First-principles data

According to r²SCAN, tetragonal Cu3GeSe4(213) [No. 121] has a surface energy of 0.52 J/m2.
According to r²SCAN, the (211) surface of alpha-Ta5Si3 [I4/mcm] has a surface energy of 2.80 J/m2.
At the r²SCAN+rVV10 level, trigonal lithium cerium phosphide Li2CeP2(0001) [No. 164] shows a surface energy of 0.49 J/m2.
According to r²SCAN, orthorhombic Ta10Ga5GeC2(101) [No. 38] has a surface energy of 2.41 J/m2.
According to r²SCAN, cubic cesium sodium iron fluoride Cs2NaFeF6(110) [No. 225] has a surface energy of 0.42 J/m2.
According to r²SCAN, the (001) surface of Ag2ZnTiSe4 [I-42m] (remark: may be polar) has a surface energy of 0.97 J/m2.
At the r²SCAN level, the (010) surface of Th2SnGeTe2 [Pmm2] shows a surface energy of 0.32 J/m2.
At the r²SCAN level, orthorhombic bismuth tantalum oxide Bi3TaO7(110) [No. 63] (remark: perhaps lowered by a distortion) shows a surface energy of 0.62 J/m2.